Calculated properties

Q: What does DFT (r2SCAN) give for zinc-blende CdS (#216)?
A: The energy relative to wurtzite is 2.69 meV atom⁻¹.